{"compound": "intermetallic Co4ZnGa3", "space_group": "P4/mmm", "system": "(110) face, 6.0 Å film", "method": "PBEsol+DMFT", "largest lasting moment of a d shell in the paramagnet [μB]": 0.589, "largest instantaneous moment of a d shell [μB]": 1.452, "mass enhancement of the quasiparticles": 1.933}
{"compound": "Nb4BC", "space_group": "Fdd2", "method": "PBEsol+DMFT", "largest lasting moment of a d shell in the paramagnet [μB]": 0.078, "largest instantaneous moment of a d shell [μB]": 1.699, "mass enhancement of the quasiparticles": 1.090}
{"compound": "LiLa2FeO6 (lithium lanthanum iron oxide)", "space_group": "R-3", "method": "PBEsol+DMFT", "remark": "not the ground state", "largest lasting moment of a d shell in the paramagnet [μB]": 2.836, "largest instantaneous moment of a d shell [μB]": 3.107}
{"compound": "RbCrSe2 (rubidium chromium selenide)", "space_group": "P-3m1", "method": "PBEsol+DMFT", "largest lasting moment of a d shell in the paramagnet [μB]": 3.307, "largest instantaneous moment of a d shell [μB]": 3.494}